Calculations on a 2D sheet of PbSe with PBEsol yield an ionization potential (IP) of 4.4 eV. With PBE, we obtain for MgZn3O4 (Pmm2) (+0.8% uniaxial strain along [100]) a longest Zn–X distance (X = first-shell neighbor) of 2.010 Å and an average transverse strain of -0.284 %. Calculations on LiAg3Br4 (#12) with PBE yield a length of lattice vector a of 13.56 Å, a b-axis length of 4.085 Å, a c of 7.100 Å, a ρ of 5.573 g/cm³, a ⟨dNN⟩ of 2.860 Å and a conventional-cell β of 99.94 deg. With HSE06, we obtain for a 2D sheet of ordered W0.5Mo0.5O3 (in-plane strain: -3%, biaxial) (remark: doubtful) an ionization potential (IP) of 8.9 eV. Calculations on ordered MgS0.5Se0.5 (#166) ((11-20) plane strained biaxially by -1.2%) with PET-OMat-S (machine-learned potential) yield a lowest q = 0 optical phonon frequency ν_opt (minus sign if imaginary) of 130.3 cm⁻¹. With PET-OMat-S (machine-learned potential), we obtain for NaCl-type LaSe (at a pressure of 1.5 GPa) (remark: without LO-TO splitting) a maximum zone-center phonon frequency (no LO-TO splitting) of 182 cm⁻¹. With PBE, we obtain for Al4C2Ge (#160) a V/N of 15 A^3/atom. With r2SCAN+rVV10, we obtain for Ti3VSi4 (Pmmm) an electronic density of states near the Fermi level (within about 0.2 eV) of 0.580 states/eV per atom.